DFT results

Q: What does r2SCAN and r2SCAN+rVV10 give for orthorhombic Sr2CaAsN (Imma, orthorhombic) (remark: has imaginary modes)?
A: The electronic permittivity is 7.46, the refractive index is 2.73, the birefringence is 0.182, the reflectance below the gap is 0.215, the electronic polarisability is 19.8 Å³ per formula unit and the highest polar longitudinal frequency is 446 cm-1.

Task: estimate the r2SCAN and PBEsol+U result for rhombohedral AgCrS2 (R3m, rhombohedral).
Answer: electronic permittivity 11.4, ionic permittivity 7.60, refractive index 3.38, birefringence 0.010, reflectance below the gap 0.295 and electronic polarisability 13.6 Å³ per formula unit

Task: estimate the r2SCAN and r2SCAN+rVV10 result for ScInTe3 (Cmc21).
Answer: electronic permittivity 9.65, ionic permittivity 5.32, refractive index 3.11, birefringence 0.615, reflectance below the gap 0.263 and electronic polarisability 29.3 Å³ per formula unit

Q: What does HSE06 give for cubic double perovskite Sr2NiWO6?
A: The electronic permittivity is 4.35, the refractive index is 2.09, the birefringence is 0.000, the reflectance below the gap is 0.124 and the electronic polarisability is 15.5 Å³ per formula unit.

Task: estimate the r2SCAN result for orthorhombic Sc3TaO7 (Cmcm, orthorhombic) (remark: has imaginary modes).
Answer: electronic permittivity 4.85, refractive index 2.20, birefringence 0.078, reflectance below the gap 0.141, electronic polarisability 16.9 Å³ per formula unit and highest polar longitudinal frequency 802 cm-1

Q: What does r2SCAN and r2SCAN+rVV10 give for monoclinic C3H3CsN2O3S (P2_1/c, monoclinic)?
A: The electronic permittivity is 2.56, the ionic permittivity is 2.00, the refractive index is 1.60, the birefringence is 0.071, the reflectance below the gap is 0.053 and the electronic polarisability is 13.8 Å³ per formula unit.

Q: What does HSE06 give for orthorhombic Sr4RhNbO8 (Cmmm, orthorhombic)?
A: The electronic permittivity is 4.46, the refractive index is 2.11, the birefringence is 0.064, the reflectance below the gap is 0.128 and the electronic polarisability is 25.1 Å³ per formula unit.

Q: What does HSE06 give for triclinic MnSb2F12 (P-1, triclinic)?
A: The electronic permittivity is 2.14, the refractive index is 1.46, the birefringence is 0.004, the reflectance below the gap is 0.035 and the electronic polarisability is 13.1 Å³ per formula unit.